Computed values

Ti2Ta2W2C3 (C2/m, No. 12) by DFT (r2SCAN) → average distance from the W site to its 3 nearest neighbors 2.115 Å
CsBaI3 (Cmcm, No. 63) by WC → computed smallest direct gap 3.802 eV